Compound	Space group	Case	Theory	Result
monoclinic GeSiSe3	C2/m, no. 12	positive charge carriers (holes)	HSE06+SOC	maximum power factor per unit relaxation time (PF/τ) at 300 K 9.9 ×10¹⁰ W/(m K² s); maximum power factor per unit relaxation time (PF/τ) at 600 K 18 ×10¹⁰ W/(m K² s); maximum power factor per unit relaxation time (PF/τ) at 900 K 24 ×10¹⁰ W/(m K² s)
monoclinic CrSnO4	C2/m, no. 12	T = 600 K	r²SCAN+U	intragrain lattice thermal conductivity along a for a grain size of 100 nm 6.4 W/(m·K); intragrain lattice thermal conductivity along b for a grain size of 100 nm 8.6 W/(m·K); lattice thermal conductivity along the c axis within a single 100 nm grain 12 W/(m·K)